First-principles data

MgInSn2 in Cmcm, No. 63; r2SCAN meta-GGA; minimum magnesium–indium bond distance d_min 3.02 angstrom; minimum magnesium–tin bond distance d_min 3.05 angstrom
Au3InBi2 in Cmcm, No. 63; r²SCAN+rVV10; C44 30.4 GPa; C55 23.2 GPa; C66 13.1 GPa
ScTa6Cl18 in R-3, No. 148; r2SCAN meta-GGA; 3d-projected electron count per Sc site in the occupied bands 1.4; 5d-projected electron count per Ta site in the occupied bands 3.5; centroid of the occupied Ta 5d PDOS (E_VBM = 0) -3.43 eV; 3p-projected electron count per Cl site in the occupied bands 5.3; centroid of the occupied Cl 3p PDOS (E_VBM = 0) -4.68 eV
ErSi in Cmcm; r2SCAN meta-GGA; C44 51.0 GPa; C55 112 GPa; C66 64.7 GPa
W2Cr3Fe in R-3m, No. 166; r2SCAN meta-GGA; unscreened plasma energy of the conduction electrons 3.59 eV; minimum unscreened ħω_p over polarizations 2.92 eV; solar absorptance of an opaque sample 38 %; visible light transmittance of a 10 nm film 12 %; width of the hyperbolic region 0.00 eV; mean interband ε″ (800–2500 nm) 51
KNiBr3 in Pnma, No. 62; r²SCAN+U+rVV10; theoretical band gap 2.50 eV
EuFeTeO6 in P-31c; r²SCAN+U; europium site moment 6.04 μ_B; iron site moment 3.99 μ_B; oxygen site moment 0.07 μ_B
LuNi4Au in F-43m, No. 216; r2SCAN meta-GGA; plasma frequency ω_p 3.20 eV; root-mean-square Fermi velocity 2.35 ×10⁵ m/s; λ × ρ_0 14.3 ×10⁻¹⁶ Ω m²; current spin polarization -4 %
AgTa2O6 in C2/m, No. 12; r2SCAN meta-GGA; pressure coefficient of the band gap dE_g/dP 3.6 meV/GPa; theoretical volume deformation potential of the band gap a_V -0.41 eV; theoretical derivative of the smallest direct gap with respect to ln V -0.59 eV; normalized volume derivative of the magnetic moment, (V/M)(dM/dV) 0.37; K 115 GPa
La21Cr8C12Sb7 in Fm-3m, No. 225; r2SCAN meta-GGA; heat of formation -0.68 eV per atom
Ba2CoTaO6 in I4/mmm, No. 139; r²SCAN+U; heat of formation -2.83 eV per atom
NbMoSi in P-62m, No. 189; r2SCAN meta-GGA; atomic volume 15.4 Å³ per atom